{"compound": "Sc9In3O2", "space_group": "P-3m1", "method": "r²SCAN", "μ_0M_s [T]": 0.16, "DOS spin polarization at E_F [%]": 11}
{"compound": "Ba2FeIrO6", "space_group": "P-3m1", "method": "r2SCAN+U", "magnetic moment [Bohr magnetons per atom]": 0.08}